Calculated properties

compound & system & method & remark & core-level N 1s binding-energy shift (relative to N bonded to C and Mo in gaseous Mo(NtBu)2(NMe2)2) [eV] \\
\hline
a-SiO2 functionalized with OH at 4.1 groups/nm² & N atom (in C8H18MoN2; bonded to C and Mo; one of 2 alike) of the adsorbed product of the step O-H* + O-Mo(NtBu)2(NMe2)* → (O)2Mo(NtBu)2* + HNMe2 (earlier: Mo(NtBu)2(NMe2)2 binds at O-H and loses NMe2 as HNMe2), coverage 0.69 × 10¹⁴ cm⁻² & PBEsol ΔSCF on r2SCAN+rVV10 geometries & not checked against measurements; one small patch, and a learned potential made the glass; the surface is metastable, as it has a lower form; the product may have lower forms & 1.03 \\